Calculated properties

cubic perovskite barium zirconium oxide, sodium-on-zirconium substitution (NaZr), 1/8 substitution / DFT (r2SCAN) / unit-cell edge length a: 4.218 Å / average distance from the impurity site to the 6 nearest atoms: 2.208 Å / volumetric strain based on volume per atom: 0.902 %
In4P3Sb (P1), neutral In vacancy (site 2 of 4), 32-atom cell / AM05 / computed largest eigenvalue gap in the neighborhood of the Fermi level: 0.274 eV / computed energy separation between the highest filled and lowest empty states: 0.000 eV